DFT results

Ta2Ni4Pt in C2/m
functional: r2SCAN, with independent particles
optical constant k of the film at 365 nm: 3.59
optical constant n of the film at a wavelength of 365 nm: 3.36

Sr<sub>2</sub>AuSi<sub>3</sub> in Fmmm
functional: r2SCAN, with independent particles
optical constant k of the film at 365 nm: 2.24
optical constant n of the film at a wavelength of 365 nm: 2.86

Y<sub>2</sub>TaReB<sub>8</sub> in Pmc2<sub>1</sub>
functional: r2SCAN with the gap of HSE06, with independent particles
optical constant k of the film at 365 nm: 2.43
optical constant n of the film at a wavelength of 365 nm: 3.14

W<sub>2</sub>Os<sub>2</sub>N in R-3m
functional: r2SCAN, with independent particles
optical constant k of the film at 365 nm: 3.71
optical constant n of the film at a wavelength of 365 nm: 4.62